Calculated properties

triclinic Ni$_5$Li$_3$OF$_{11}$ (space group P1) was studied in r2SCAN+U, where its energy of formation equals -2.40 eV/atom.
Within r2SCAN, triclinic Ga$_6$B (space group P-1) is found to have an energy of formation of 0.10 eV/atom.
Within r2SCAN, Re2Si3 (space group I4/mmm) is found to have an energy of formation of -0.33 eV/atom.
BaIn2Sb2 (space group R-3m) was studied in r2SCAN+rVV10, where its energy of formation equals -0.66 eV/atom.